{"formula": "RbCdPBr3Cl3", "sg": "P1", "xc": "DFT (PBEsol)", "remark": "without LO-TO splitting", "highest optical phonon frequency at Γ [cm-1]": 405}
{"formula": "Bi2Sb2S3", "sg": "R-3m", "xc": "rVV10", "remark": "without LO-TO splitting", "highest optical phonon frequency at Γ [cm-1]": 232}
{"formula": "hafnium ruthenium cobalt phosphide (HfRuCoP2)", "sg": "I-4m2", "xc": "PET-OMat-S (machine-learned potential)", "remark": "without LO-TO splitting", "highest optical phonon frequency at Γ [cm-1]": 528}
{"formula": "BiSb3Te6", "sg": "Cm", "xc": "rVV10", "remark": "without LO-TO splitting", "highest optical phonon frequency at Γ [cm-1]": 154}
{"formula": "Y4Se3SCl4", "sg": "Fmm2", "case": "+2.25% shear strain between [100] and [001]", "xc": "HSE06+D3(BJ)", "remark": "without LO-TO splitting", "highest optical phonon frequency at Γ [cm-1]": 291}
{"formula": "Ta-W-Ru compound Ta2WRu", "sg": "Fm-3m", "xc": "DFT (PBEsol)", "remark": "without LO-TO splitting", "highest optical phonon frequency at Γ [cm-1]": 209}
{"formula": "Ge7C", "sg": "Amm2", "xc": "GFN1-xTB (tight binding)", "remark": "without LO-TO splitting", "highest optical phonon frequency at Γ [cm-1]": 378}
{"formula": "Ca4AsSeSCl", "sg": "I-4m2", "case": "[100] axis strained uniaxially by -1%", "xc": "DFT (r2SCAN)", "remark": "without LO-TO splitting", "highest optical phonon frequency at Γ [cm-1]": 231}
{"formula": "YPd2Ge2", "sg": "I4/mmm", "case": "+1% uniaxial strain along [100]", "xc": "GAM", "remark": "without LO-TO splitting", "highest optical phonon frequency at Γ [cm-1]": 261}
{"formula": "Cs2La2SSe3", "sg": "P3m1", "case": "(0001)-plane biaxial strain: +0.75%", "xc": "DFT (PBEsol)", "remark": "without LO-TO splitting", "highest optical phonon frequency at Γ [cm-1]": 223}
{"formula": "SnGeBi2S5", "sg": "R3m", "xc": "r2SCAN+rVV10", "remark": "without LO-TO splitting", "highest optical phonon frequency at Γ [cm-1]": 279}
{"formula": "TaW2N3", "sg": "P63mc", "xc": "MACE-MPA-0 (machine-learned potential)", "remark": "without LO-TO splitting", "highest optical phonon frequency at Γ [cm-1]": 500}
{"formula": "Cs3RbAu2P2", "sg": "Pm", "case": "+1.5% biaxial strain in the (001) plane", "xc": "DFT (PBEsol)", "remark": "without LO-TO splitting", "highest optical phonon frequency at Γ [cm-1]": 300}
{"formula": "cesium ruthenium bromide (Cs2RuBr6)", "sg": "Fm-3m", "xc": "DFT (r2SCAN)", "remark": "doubtful: the run may have ended in a false, metastable or unconverged electronic or spin state; without LO-TO splitting", "highest optical phonon frequency at Γ [cm-1]": 219}
{"formula": "Zr-Ag-Au-Al compound Zr3Ag2AuAl3", "sg": "P-62m", "xc": "PET-MAD-S 1.6 (machine-learned potential)", "remark": "without LO-TO splitting", "highest optical phonon frequency at Γ [cm-1]": 265}
{"formula": "Mg3MoP4", "sg": "Pmn21", "case": "+0.5% uniaxial strain along [100]", "xc": "DFT (r2SCAN)", "remark": "without LO-TO splitting", "highest optical phonon frequency at Γ [cm-1]": 426}
{"formula": "Nb-W-Mo compound NbW5Mo2", "sg": "I4/mmm", "xc": "DFT (PBEsol)", "remark": "without LO-TO splitting", "highest optical phonon frequency at Γ [cm-1]": 279}
{"formula": "strontium aluminum sulfide (SrAl4S7)", "sg": "C2/c", "case": "[010] axis strained uniaxially by -1%", "xc": "DFT (PBEsol)", "remark": "without LO-TO splitting", "highest optical phonon frequency at Γ [cm-1]": 519}
{"formula": "Nb-Cu compound Nb5Cu", "sg": "Cmmm", "xc": "PET-OMat-S (machine-learned potential)", "remark": "without LO-TO splitting", "highest optical phonon frequency at Γ [cm-1]": 224}
{"formula": "Ag2HgSiS4", "sg": "Pmn2_1", "xc": "MACE-MPA-0 (machine-learned potential)", "remark": "without LO-TO splitting", "highest optical phonon frequency at Γ [cm-1]": 463}
{"formula": "ZnN2F2", "sg": "C2/m", "case": "at 0.5 gigapascals", "xc": "r2SCAN+D3(BJ)", "remark": "without LO-TO splitting", "highest optical phonon frequency at Γ [cm-1]": 2423}
{"formula": "CuSiO3", "sg": "R-3", "xc": "PET-OMat-S (machine-learned potential)", "remark": "without LO-TO splitting", "highest optical phonon frequency at Γ [cm-1]": 725}
{"formula": "K2ZrCl2I4", "sg": "C2/m", "xc": "PET-OMat-S+D3(BJ) (machine-learned potential)", "remark": "without LO-TO splitting", "highest optical phonon frequency at Γ [cm-1]": 311}
{"formula": "Si5C", "sg": "P3m1", "case": "(0001)-plane biaxial strain: +0.8%", "xc": "DFT (r2SCAN)", "remark": "without LO-TO splitting", "highest optical phonon frequency at Γ [cm-1]": 736}